Simulation summary

r2SCAN+SOC run on ZrV2Ga4 [I4/mmm, #139] finished: mean atomic volume = 15.2 A^3/atom